With DFT-PBE, we obtain for RbNbF6 (space group Cmcm) a volume of 30.8 Å³/atom. Calculations on hexagonal RbLiCrO4 (space group P63, No. 173) with DFT-HSE06 yield a theoretical band gap of 4.42 eV.